Computed values

AlSb in F-43m, Cl on Sb's site, neutral, Cl relaxed off the site, like an interstitial beside a vacancy | r2SCAN meta-GGA | off-centre shift of chlorine relative to the lattice site 1.14 angstrom